With PBEsol+DMFT, we obtain for Al3 Cd2 Cr1 O8 (R$\bar{3}$m) (in the Zn$_2$CrAl$_3$O$_8$ lattice) a largest local d moment surviving at long times in the paramagnet of 2.939 μ_B and a max. d-shell μ$_{inst}$ of 3.075 μ_B.
With PBEsol+DMFT, we obtain for Al3 Cr4 (I4/mmm) (under biaxial strain of -1.6% in the (001) plane) a largest local d moment surviving at long times in the paramagnet of 0.625 μ_B, a max. d-shell μ$_{inst}$ of 2.116 μ_B and an effective mass enhancement of 1.537.
With PBEsol+DMFT, we obtain for RbCrF3 (C2/m) a largest local d moment surviving at long times in the paramagnet of 3.933 μ_B and a max. d-shell μ$_{inst}$ of 3.958 μ_B.
Calculations on Cs4CrGeBr12 (R-3m) (-1.5% uniaxial strain along [0001]) with PBEsol+DMFT yield a largest local d moment surviving at long times in the paramagnet of 2.429 μ_B and a max. d-shell μ$_{inst}$ of 2.787 μ_B.
With PBEsol+DMFT, we obtain for Fe3 Rh1 (Fm$\bar{3}$m) a largest local d moment surviving at long times in the paramagnet of 2.417 μ_B and a max. d-shell μ$_{inst}$ of 2.690 μ_B.
With PBEsol+DMFT, we obtain for Mo3 Se4 (R$\bar{3}$) a largest local d moment surviving at long times in the paramagnet of 0.168 μ_B, a max. d-shell μ$_{inst}$ of 1.744 μ_B and an effective mass enhancement of 1.133.
Calculations on Nb1 O1 (Pm$\bar{3}$m) (uniaxial [111] strain of -0.75%) with PBEsol+DMFT yield a largest local d moment surviving at long times in the paramagnet of 0.119 μ_B, a max. d-shell μ$_{inst}$ of 1.582 μ_B and an effective mass enhancement of 1.132.
With PBEsol+DMFT, we obtain for L12-ordered CoPt$_3$ (uniaxial ε_[001] = +1%, ε$_⊥$ = 0) a largest local d moment surviving at long times in the paramagnet of 1.702 μ_B, a max. d-shell μ$_{inst}$ of 1.956 μ_B and an effective mass enhancement of 3.501.
Calculations on C1 Cr1 N2 V2 (Fmmm) (under biaxial strain of -1% in the (001) plane) with PBEsol+DMFT yield a largest local d moment surviving at long times in the paramagnet of 0.746 μ_B, a max. d-shell μ$_{inst}$ of 2.004 μ_B and an effective mass enhancement of 1.594.
Calculations on Cu1 Hf5 Mn4 (P4/mmm) with PBEsol+DMFT yield a largest local d moment surviving at long times in the paramagnet of 0.814 μ_B, a max. d-shell μ$_{inst}$ of 2.050 μ_B and an effective mass enhancement of 1.483.
With PBEsol+DMFT, we obtain for Mg4 Ni1 Pt1 S8 (C2/m) a largest local d moment surviving at long times in the paramagnet of 0.162 μ_B, a max. d-shell μ$_{inst}$ of 1.136 μ_B and an effective mass enhancement of 1.109.
Calculations on Au8 Cu2 Mn1 (C2/m) (under biaxial strain of -0.75% in the (100) plane) with PBEsol+DMFT yield a largest local d moment surviving at long times in the paramagnet of 3.836 μ_B and a max. d-shell μ$_{inst}$ of 3.924 μ_B.
With PBEsol+DMFT, we obtain for Cr1 Fe1 Pt6 (P4/mmm) (under biaxial strain of +1.6% in the (110) plane) a largest local d moment surviving at long times in the paramagnet of 3.689 μ_B and a max. d-shell μ$_{inst}$ of 3.896 μ_B.
With PBEsol+DMFT, we obtain for Fe2 Ni5 Pt1 (Cmmm) a largest local d moment surviving at long times in the paramagnet of 2.585 μ_B and a max. d-shell μ$_{inst}$ of 2.791 μ_B.
Calculations on Co3 Ga2 Mn1 (P$\bar{3}$m1) (uniaxial [1$\bar{1}$00] strain of +2.4%) with PBEsol+DMFT yield a largest local d moment surviving at long times in the paramagnet of 3.383 μ_B and a max. d-shell μ$_{inst}$ of 3.575 μ_B.
Calculations on Sn3FeNi12 (P4/mmm) with PBEsol+DMFT yield a largest local d moment surviving at long times in the paramagnet of 2.600 μ_B and a max. d-shell μ$_{inst}$ of 2.803 μ_B.